compound	space group	case	functional	remark	result
bare TiN(100)	-	N atom (in C9H17HfN2; bonded to 2 C and Hf, and to Ti of the surface; one of 2 alike) of the adsorbed product of the step HfCp(NMe2)3 → Hf(C5H5)(NMe2)2* + NMe2*, coverage 0.86 per nm²	r2SCAN ΔSCF on r2SCAN+rVV10 geometries	its lab check passed, but had no case like this; the program warned about the relaxation's electronic state; the product may have lower forms	N 1s core-level shift excluding final-state screening, relative to the same line of the substrate 0.94 eV
diamond cubic Si	Fd-3m, #227	nitrogen–germanium defect pair (N_{Si}–Ge_{Si}), charge +1, atom: N with 3 Si at 1.97 Å and 1 Ge at 2.34 Å, part of the defect	r2SCAN ΔSCF	such values missed their lab check; one k-point can split like atoms by about 0.3 eV	initial-state contribution to the N 1s core-level shift relative to substitutional N on the Si site in charge state -1 2.21 eV
bare Ru(0001)	-	N atom (in C6H18N3Ti; bonded to 2 C and Ti) of the adsorbed product of the step Ti(NMe2)4 → Ti(NMe2)3* + NMe2*, coverage 0.99 per nm²	r2SCAN ΔSCF on r2SCAN+rVV10 geometries	not checked against measurements; the product may have lower forms	initial-state part of the N 1s shift (relative to N bonded to 2 C and Ti in gaseous Ti(NMe2)4, after adding the adsorbate-free surface's work function) 1.81 eV